{"formula": "amorphous indium gallium zinc oxide with an atomic ratio of In:Ga:Zn = 1:2:1", "case": "Ga atom (bonded to 4 O at 1.81 to 1.87 Å) (the lower in coupling of 2 such), defect-free, melt-quenched sample 6", "xc": "r²SCAN with semicore states", "remark": "such values missed their lab check; a learned potential made the glass", "quadrupole coupling C_Q of ⁷¹Ga [MHz]": 11.4}
{"formula": "amorphous In-Ga oxide (In:Ga = 1:2)", "case": "Ga atom (bonded to 4 O; to 5 O without the defect; 2.37 Å from the defect) at an O vacancy (charge 0; the missing O was bonded to 1 In and 2 Ga; nearest metals In at 1.6 Å, Ga at 1.7 Å, Ga at 2.4 Å, Ga at 3.2 Å and Ga at 3.7 Å)", "xc": "r2SCAN", "remark": "such values missed their lab check; a learned potential made the glass", "quadrupole coupling C_Q of ⁷¹Ga [MHz]": 30.4, "field-gradient asymmetry η": 0.24}
{"formula": "amorphous In-Ga-Zn oxide (In:Ga:Zn = 3:2:1)", "case": "Ga atom (with a share of the trapped electrons; neighbours O at 1.88, 1.90 and 1.91 Å; nearest metal In at 2.68 Å; 1.76 Å from the defect) at an O vacancy (charge 0; the missing O was bonded to 1 In, 2 Ga and 1 Zn; nearest metals Ga at 1.8 Å, In at 1.8 Å, Zn at 2.5 Å, Ga at 2.5 Å and Ga at 3.5 Å)", "xc": "r2SCAN", "remark": "such values missed their lab check; a learned potential made the glass", "quadrupole coupling C_Q of ⁷¹Ga [MHz]": -14.4, "field-gradient asymmetry η": 0.39}
{"formula": "amorphous-phase Ga2O3", "case": "Ga atom (bonded to 5 O; 3.61 Å from the defect) at an O vacancy holding one H (charge +1; as H on metal; the missing O was bonded to 3 Ga; nearest metals Ga at 1.8 Å, Ga at 2.2 Å, Ga at 2.3 Å, Ga at 3.1 Å and Ga at 3.6 Å)", "xc": "r2SCAN", "remark": "such values missed their lab check; a learned potential made the glass; the sign means little, as η is near 1", "quadrupole coupling C_Q of ⁷¹Ga [MHz]": 6.0, "field-gradient asymmetry η": 0.96}